Computed values

| formula | space group | system | functional | remark | result |
|---|---|---|---|---|---|
| all-amorphous HfO2-on-InGaZnO4 stack | - | O atom (bonded to 4 Hf at 2.11 to 2.36 Å; 2.7 Å from the defect's centre; 3.4 Å into the amorphous HfO2 from the interface) at an O vacancy (charge +2; 1.9 Å into the amorphous HfO2 from the interface) in a stack | HSE06 ΔSCF | atoms' shifts narrowly missed their lab check; one small model of the interface; includes a wider rearrangement of the stack; atoms move off their sites; the defect has rebonded away from its first site | O 1s BE shift vs. the same atom without the defect 0.53 eV |
| amorphous In2O3 (a-In2O3) | - | O atom (neighbours In at 2.20 Å (which has 4 O), In at 2.23 Å (6 O), In at 2.32 Å (5 O), In at 2.42 Å (5 O); 2.43 Å from the defect) at an O vacancy holding one H (charge +1; as H on metal; the missing O was bonded to 3 In; nearest metals In at 2.1 Å, In at 2.2 Å, In at 2.3 Å, In at 3.1 Å and In at 3.2 Å) | r²SCAN ΔSCF | not checked against measurements; a learned potential made the glass; without the cell's charged background, about 0.2 eV higher per unit of positive charge | core-electron binding energy shift ΔCEBE of O 1s from the O mean in the defect-free film -0.35 eV |
| amorphous indium gallium zinc oxide with an atomic ratio of In:Ga:Zn = 1:1:4 | - | O atom (neighbours Ga at 1.81 Å (which has 4 O), Zn at 1.86 Å (4 O), Zn at 1.93 Å (4 O)), pristine, quenched model 6 | LAK ΔSCF on r²SCAN geometries | not checked against measurements; a learned potential made the glass | core-electron binding energy shift ΔCEBE of O 1s from the O mean in the defect-free film 0.16 eV |
| amorphous indium gallium zinc oxide with an atomic ratio of In:Ga:Zn = 2:3:1 | - | random atom, in the absence of defects | HSE06 ΔSCF on r²SCAN geometries | not checked against measurements; a learned potential made the glass | mean shift in O 1s core-electron binding energy (ΔCEBE) across the 4 sites whose first coordination shell is 3 Ga, measured from the O average in the defect-free film 0.67 eV; ΔE_B(O 1s) averaged over the 9 sites with a first coordination shell of 2 In and 1 Ga, measured from the mean O value in the film without defects -0.26 eV; ΔE_B(O 1s) averaged over the 3 sites with a first coordination shell of 2 In and 2 Ga, measured from the mean O value in the film without defects 0.53 eV; mean O 1s core-level binding-energy shift over the 6 sites bonded to 2 In, 1 Ga and 1 Zn (relative to the O mean in the defect-free film) -0.37 eV; ΔE_B(O 1s) averaged over the 13 sites with a first coordination shell of 1 In and 2 Ga, measured from the mean O value in the film without defects 0.01 eV; mean O 1s core-level binding-energy shift over the 4 sites bonded to 1 In, 2 Ga and 1 Zn (relative to the O mean in the defect-free film) 0.32 eV |
| adsorbate-free hexagonal La2O3(0001) | - | surface O atom (bonded to 4 La; 0.8 Å below the adsorbate-free surface's top heavy atom) beside reacted XeF2 (split into Xe (on La) and 2 × F (on La)), adsorption density 0.83 nm⁻² | PBEsol ΔSCF on r²SCAN+rVV10 geometries | its lab check passed, but had no case like this; the substrate's O line converged slowly; other products may be lower; a little less sure, as it converged slowly | O 1s CLS relative to the substrate component 0.13 eV |
| monoclinic HfO2(001) slab confined between the (001) faces of two Ti3AlC electrodes | - | O atom (bonded to 1 Al at 1.82 Å and 2 Hf at 2.06 to 2.10 Å; bonded to the added Al; 1.8 Å into the monoclinic HfO2(001) from the electrode's outer plane) at Al on Ti's site (in the electrode's outer plane) in a stack | PBEsol ΔSCF on r²SCAN geometries | atoms' shifts narrowly missed their lab check; one small model of the interface; the stack's own moments are left out; the shift's zero is unsure by a few tenths of an eV | O 1s core-level shift relative to the mean binding energy 3 to 5.5 Å from the metal in defect-free monoclinic HfO2(001) -0.56 eV; initial-state contribution to the O 1s core-level shift relative to the average line 3 to 5.5 Å from the metal in defect-free monoclinic HfO2(001) -0.28 eV; final-state contribution to the O 1s core-level shift relative to the average line 3 to 5.5 Å from the metal in defect-free monoclinic HfO2(001) -0.28 eV |
| bare (0001)-oriented ruthenium surface | - | O atom (bonded to C and Hf, and to Ru of the surface; one of 3 alike) of intact adsorbed Hf(OtBu)4, adsorption density 0.63 nm⁻² | r²SCAN ΔSCF on r²SCAN+rVV10 geometries | not checked against measurements | core-level O 1s binding-energy shift (relative to O bonded to C and Hf in gaseous Hf(OtBu)4, after adding the adsorbate-free surface's work function) -0.30 eV; initial-state part of the O 1s shift (relative to O bonded to C and Hf in gaseous Hf(OtBu)4, after adding the adsorbate-free surface's work function) 1.98 eV; final-state (screening) part of the O 1s shift (relative to O bonded to C and Hf in gaseous Hf(OtBu)4, after adding the adsorbate-free surface's work function) -2.28 eV |
| hydroxyl-terminated α-Al2O3(0001) at a bridging OH coverage of 15.3 nm⁻² | - | O atom (bonded to C and Ti; accepting an H bond from O; one of 4 alike) of intact adsorbed Ti(OEt)4, adsorption density 0.73 nm⁻² | r²SCAN ΔSCF on r²SCAN+rVV10 geometries | not checked against measurements | core-level O 1s binding-energy shift (relative to O bonded to C and Ti in gaseous Ti(OEt)4) -0.68 eV; initial-state part of the O 1s shift (relative to O bonded to C and Ti in gaseous Ti(OEt)4) 0.19 eV; final-state (screening) part of the O 1s shift (relative to O bonded to C and Ti in gaseous Ti(OEt)4) -0.87 eV |
| amorphous indium zinc oxide with an atomic In:Zn ratio of 1:5 | - | O atom (neighbours Zn at 1.89 Å (which has 4 O), Zn at 1.96 Å (4 O), Zn at 2.00 Å (5 O), Zn at 2.18 Å (5 O)), pristine, quenched model 4 | r²SCAN ΔSCF | not checked against measurements; a learned potential made the glass | core-electron binding energy shift ΔCEBE of O 1s from the O mean in the defect-free film -0.20 eV |
| amorphous In-Ga oxide (In:Ga = 1:1) | - | O atom (neighbours In at 2.08 Å (which has 5 O), In at 2.10 Å (6 O), In at 2.13 Å (5 O); 2.38 Å from the defect) at an O vacancy (charge +2; the missing O was bonded to 3 In and 1 Ga; nearest metals In at 2.1 Å, Ga at 2.2 Å, In at 2.3 Å, In at 2.6 Å and Ga at 3.4 Å) | r²SCAN ΔSCF | not checked against measurements; a learned potential made the glass; without the cell's charged background, about 0.2 eV higher per unit of positive charge | core-electron binding energy shift ΔCEBE of O 1s from the O mean in the defect-free film -0.10 eV |
| amorphous In-Ga oxide (In:Ga = 3:1) | - | O atom (of a hydroxyl; neighbours Ga at 1.95 Å (which has 6 O), In at 2.18 Å (6 O); H at 0.984 Å; 0.98 Å from the defect) at two interstitial H from a split H2 (charge 0; as one H on metal and a hydroxyl; the metals nearest to either H are In at 1.9 Å, In at 2.4 Å, Ga at 2.4 Å, In at 2.5 Å and In at 2.9 Å) | LAK ΔSCF on r²SCAN geometries | a learned potential made the glass | core-electron binding energy shift ΔCEBE of O 1s from the O mean in the defect-free film 1.27 eV |
| amorphous indium gallium zinc oxide with an atomic ratio of In:Ga:Zn = 2:1:1 | - | O atom (of those within 4 Å) whose 1s level changes most at an O vacancy (charge +2) | LAK ΔSCF on r²SCAN geometries | not checked against measurements; a learned potential made the glass; without the cell's charged background, about 0.2 eV higher per unit of positive charge; some sites aren't minima in HSE06; some sites include a lasting rearrangement of the glass | O 1s core-level shift (CLS) averaged over 34 sites and referenced to the mean O binding energy in the defect-free film 0.40 eV; shift in O 1s core-electron binding energy (ΔCEBE) from the O average of the film without defects, minimum of 34 sites -1.01 eV; O 1s chemical shift with respect to the average O 1s binding energy in the defect-free film, highest of 34 sites 1.13 eV; ΔE_B(O 1s) averaged over the 4 sites with a first coordination shell of 2 In and 1 Ga, measured from the mean O value in the film without defects 0.42 eV; mean O 1s core-level binding-energy shift over the 4 sites bonded to 2 In, 1 Ga and 1 Zn (relative to the O mean in the defect-free film) 0.58 eV |
| clean (001) face of HfO2 in the monoclinic phase | - | O atom (bonded to C, and to 2 Hf of the surface) of intact adsorbed Mo(CO)6, adsorption density 0.95 nm⁻² | r²SCAN ΔSCF on r²SCAN+rVV10 geometries | not checked against measurements; the surface is metastable, as it has a lower form; a bond of the surface opens | core-level O 1s binding-energy shift relative to O bonded to C in gaseous hexacarbonylmolybdenum -2.47 eV; initial-state part of the O 1s shift (relative to O bonded to C in gaseous hexacarbonylmolybdenum) -1.13 eV; final-state (screening) part of the O 1s shift (relative to O bonded to C in gaseous hexacarbonylmolybdenum) -1.34 eV |
| HfO2/SiO2 on Si0.75Ge0.25(001) strained to Si | - | O atom (bonded to 2 Si at 1.61 to 1.64 Å with an angle of 128°; 3.8 Å from the defect's centre; 0.9 Å into the amorphous SiO2 from the Si0.75Ge0.25/SiO2 interface at the channel's upper face) at P on Si's site with added H (charge 0; 1.9 Å into the Si0.75Ge0.25 from the Si0.75Ge0.25/SiO2 interface at the channel's upper face) in a stack | r²SCAN ΔSCF on HSE06 geometries | atoms' shifts narrowly missed their lab check; one small model of the interface; the alloy is an ordered stand-in | O 1s BE shift vs. the same atom without the defect -0.17 eV |
| amorphous Ga2O3 (a-Ga2O3) | - | O atom (of a hydroxyl; neighbours Ga at 1.89 Å (which has 5 O), Ga at 1.99 Å (4 O); H at 0.987 Å; 0.99 Å from the defect) at interstitial H (charge -1; as a hydroxyl; nearest metals Ga at 2.4 Å, Ga at 2.5 Å, Ga at 2.7 Å, Ga at 2.7 Å and Ga at 2.8 Å) | HSE06 ΔSCF on r²SCAN geometries | a learned potential made the glass; metals trap two of the electrons; without the cell's charged background, about 0.2 eV higher per unit of positive charge | core-electron binding energy shift ΔCEBE of O 1s from the O mean in the defect-free film 0.51 eV |
| clean (111)-oriented Cu2O surface | - | O atom (in CH3O3S; bonded to S, and to Cu of the surface) of reacted MeSO3H (split into CH3O3S (on Cu) and H (on O)), adsorption density 0.81 nm⁻² | PBEsol ΔSCF on r²SCAN+rVV10 geometries | not checked against measurements; another termination may be more stable; the surface is metastable, as it has a lower form; includes a rearrangement of the slab; other products may be lower | shift in oxygen 1s binding energy from that of oxygen bonded to sulfur in methanesulfonic acid vapor -1.37 eV |
| HfO2/Si(001) interface | - | O atom (bonded to 3 Hf at 2.02 to 2.08 Å; 2.7 Å from the defect's centre; 3.5 Å into the amorphous HfO2 from the interface) at an O vacancy (charge +2; 5.3 Å into the amorphous HfO2 from the interface) in a stack | PBEsol ΔSCF on HSE06 geometries | atoms' shifts narrowly missed their lab check; one small model of the interface; includes a wider rearrangement of the stack; atoms move off their sites; the defect has rebonded away from its first site; not converged with the cell's size | O 1s BE shift vs. the same atom without the defect 0.73 eV; O 1s binding-energy shift excluding final-state screening, vs. the same atom with no defect 0.73 eV |
| hydroxylated w-ZnO(0001) with a bridging OH coverage of 5.6 nm⁻² | - | O atom (in C10H14InO4; bonded to C and In; one of 4 alike) of the adsorbed product of the step O-H* + In(acac)3 → O-In(acac)2* + Hacac, adsorption density 0.92 nm⁻² | HSE06 ΔSCF on r²SCAN+rVV10 geometries | not checked against measurements; the slab has an unscreened polarization field; the product may have lower forms | core-level O 1s binding-energy shift (relative to O bonded to C and In in gaseous In(acac)3) -1.49 eV |
| amorphous indium gallium zinc oxide with an atomic ratio of In:Ga:Zn = 1:2:1 | - | O atom (neighbours Ga at 1.95 Å (which has 4 O), Zn at 2.07 Å (3 O), Zn at 2.09 Å (5 O), In at 2.11 Å (4 O); 2.42 Å from the defect) at an O vacancy (charge 0; the missing O was bonded to 1 In, 1 Ga and 1 Zn; nearest metals Ga at 1.6 Å, Zn at 1.8 Å, In at 2.5 Å, Zn at 3.2 Å and Ga at 3.3 Å) | HSE06 ΔSCF on r²SCAN geometries | not checked against measurements; a learned potential made the glass | core-electron binding energy shift ΔCEBE of O 1s from the O mean in the defect-free film 0.14 eV |
| SiO2 on (1-100)-oriented SiC (4H polytype) | - | O atom (bonded to 1 H at 1.00 Å and 1 Si at 1.61 Å with an angle of 112°; bonded to the added H; 2.0 Å into the amorphous SiO2 from the interface) at interstitial H (charge -1; 1.2 Å into the amorphous SiO2 from the interface) in a stack | HSE06 ΔSCF | atoms' shifts narrowly missed their lab check; one small model of the interface; its carriers may lie in a trap of the stack's own; the H stays a proton, with its electrons on the stack's own atoms | ΔE_B(O 1s) referenced to the average line position inside the a-SiO2 layer without the defect -2.23 eV |
| ordered Hf0.5Zr0.5O2 | Pc | Al–Sr complex (AlHf–SrHf), polar orthorhombic phase, Hf and Zr in alternate (001) planes, charge -3, atom: O with 1 Al at 1.82 Å, 1 Zr at 2.00 Å and 1 Sr at 2.36 Å, 1.8 Å from the defect | PBEsol ΔSCF on r²SCAN geometries | such values missed their lab check | oxygen 1s core-electron binding energy minus its value at the same site in the defect-free lattice -0.81 eV; O 1s BE shift referenced to the mean over O sites in the pristine host -1.04 eV |
| bare (111)-oriented silver surface | - | O atom (in ClMoO2; bonded to Mo) of the adsorbed product of the step MoO2Cl2 → MoO2Cl* + Cl*, adsorption density 0.87 nm⁻² | PBEsol ΔSCF on r²SCAN+rVV10 geometries | not checked against measurements; the product may have lower forms | ΔBE(O 1s) vs. O bonded to Mo in MoO2Cl2(g) (adsorbate-free surface work function Φ added) -3.74 eV |
| amorphous In-Zn oxide (In:Zn = 1:2) | - | O atom (neighbours In at 2.06 Å (which has 4 O), In at 2.15 Å (6 O), In at 2.29 Å (6 O); 2.64 Å from the defect) at interstitial H (charge -1; as H on metal; nearest metals Zn at 1.8 Å, In at 2.0 Å, In at 2.1 Å, Zn at 2.9 Å and Zn at 2.9 Å) | HSE06 ΔSCF on r²SCAN geometries | not checked against measurements; a learned potential made the glass; usually not the lowest form at this charge; includes a lasting rearrangement of the glass; without the cell's charged background, about 0.2 eV higher per unit of positive charge | core-electron binding energy shift ΔCEBE of O 1s from the O mean in the defect-free film -0.79 eV |
| amorphous indium gallium zinc oxide with an atomic ratio of In:Ga:Zn = 1:4:1 | - | O atom (neighbours Zn at 1.88 Å (which has 4 O), Ga at 1.88 Å (4 O), Ga at 1.90 Å (5 O); 2.03 Å from the defect) at an O vacancy (charge +2; the missing O was bonded to 1 In, 2 Ga and 1 Zn; nearest metals Ga at 1.9 Å, Zn at 2.2 Å, In at 2.3 Å, Ga at 2.4 Å and Ga at 3.5 Å) | HSE06 ΔSCF on r²SCAN geometries | not checked against measurements; a learned potential made the glass; includes a lasting rearrangement of the glass; without the cell's charged background, about 0.2 eV higher per unit of positive charge | core-electron binding energy shift ΔCEBE of O 1s from the O mean in the defect-free film 0.23 eV |
| amorphous indium gallium zinc oxide with an atomic ratio of In:Ga:Zn = 1:1:2 | - | O atom (of a hydroxyl; neighbours Ga at 2.07 Å (which has 5 O), In at 2.12 Å (4 O); H at 0.979 Å; 0.98 Å from the defect) at interstitial H (charge +1; as a hydroxyl; nearest metals Ga at 2.5 Å, In at 2.6 Å, In at 2.7 Å, Ga at 2.9 Å and Zn at 3.0 Å) | r²SCAN ΔSCF | a learned potential made the glass; without the cell's charged background, about 0.2 eV higher per unit of positive charge | core-electron binding energy shift ΔCEBE of O 1s from the O mean in the defect-free film 1.49 eV |
| all-amorphous Al2O3-on-InGaZnO4 stack | - | O atom (bonded to 1 H at 0.96 Å, 1 Zn at 2.20 Å and 1 In at 2.21 Å; bonded to the added H; 4.7 Å into the amorphous InGaZnO4 from the interface) at a Ga vacancy with added 2 H (charge -1; 2.3 Å into the amorphous InGaZnO4 from the interface) in a stack | PBEsol ΔSCF on HSE06 geometries | atoms' shifts narrowly missed their lab check; one small model of the interface; includes a wider rearrangement of the stack; an unsure alignment; the passivant doesn't stay bonded at the defect | ΔE_B(O 1s) referenced to the average line position inside the a-InGaZnO4 layer without the defect 1.16 eV; initial-state contribution to the O 1s core-level shift relative to the mean line position inside defect-free amorphous InGaZnO4 0.42 eV; total minus initial-state O 1s BE shift, both measured from the mean line inside the amorphous InGaZnO4 with the defect absent 0.74 eV |
| amorphous In-Ga-Zn oxide (In:Ga:Zn = 3:1:1) | - | O atom (of a hydroxyl; neighbours Zn at 2.01 Å (which has 4 O), Zn at 2.13 Å (4 O), In at 2.28 Å (5 O); H at 1.031 Å; 1.03 Å from the defect) at interstitial H (charge -1; as a hydroxyl; nearest metals Zn at 2.3 Å, In at 2.5 Å, Zn at 2.5 Å, In at 2.7 Å and In at 3.0 Å) | LAK ΔSCF on r²SCAN geometries | a learned potential made the glass; metals trap two of the electrons, and in HSE06 such forms are almost never as stable as charge +1; without the cell's charged background, about 0.2 eV higher per unit of positive charge | core-electron binding energy shift ΔCEBE of O 1s from the O mean in the defect-free film 0.66 eV |
| amorphous gallium zinc oxide with an atomic Ga:Zn ratio of 1:2 | - | O atom (neighbours Ga at 1.82 Å (which has 4 O), Zn at 1.92 Å (4 O), Zn at 1.94 Å (4 O)), pristine, quenched model 3 | r²SCAN ΔSCF | not checked against measurements; a learned potential made the glass | core-electron binding energy shift ΔCEBE of O 1s from the O mean in the defect-free film -0.66 eV |
| amorphous indium gallium oxide with an atomic In:Ga ratio of 1:5 | - | O atom (neighbours Ga at 1.82 Å (which has 4 O), Ga at 1.92 Å (5 O), Ga at 2.02 Å (5 O)), pristine, quenched model 8 | r²SCAN ΔSCF | not checked against measurements; a learned potential made the glass | core-electron binding energy shift ΔCEBE of O 1s from the O mean in the defect-free film -0.40 eV |
| amorphous InGaZnO4 (cooled at 270 K/ps) | - | O atom (of a hydroxyl; neighbours Zn at 2.04 Å (which has 5 O), Zn at 2.06 Å (4 O), In at 2.21 Å (5 O); H at 0.984 Å; 0.98 Å from the defect) at two interstitial H from a split H2 (charge 0; as one H on metal and a hydroxyl; the metals nearest to either H are Zn at 1.7 Å, In at 2.1 Å, Zn at 2.5 Å, Zn at 2.5 Å and In at 2.7 Å) | r²SCAN ΔSCF | a learned potential made the glass | core-electron binding energy shift ΔCEBE of O 1s from the O mean in the defect-free film 1.53 eV |
| clean (110)-oriented GaAs surface | - | O atom (bonded to H and O, and to Ga of the surface) of intact adsorbed H2O2, adsorption density 0.74 nm⁻² | r²SCAN ΔSCF on r²SCAN+rVV10 geometries | not checked against measurements; at best metastable, as a reacted form is lower; less sure, as electrons probably drifted into a level that the hole pulls down | ΔBE(O 1s) vs. O bonded to H and O in H2O2(g) -2.06 eV; O 1s final-state shift referenced to the O bonded to O and H in H2O2(g) -3.71 eV |
| amorphous gallium zinc oxide with an atomic Ga:Zn ratio of 1:1 | - | O atom (neighbours Ga at 1.85 Å (which has 4 O), Zn at 1.89 Å (4 O), Zn at 1.98 Å (4 O), Ga at 2.17 Å (5 O); 2.5 Å from the defect) at interstitial H (charge -1; as H on metal; nearest metals Ga at 1.6 Å, Zn at 2.2 Å, Ga at 2.5 Å, Zn at 2.9 Å and Zn at 3.0 Å) | r²SCAN ΔSCF | not checked against measurements; a learned potential made the glass; usually not the lowest form at this charge; without the cell's charged background, about 0.2 eV higher per unit of positive charge | core-electron binding energy shift ΔCEBE of O 1s from the O mean in the defect-free film 0.46 eV |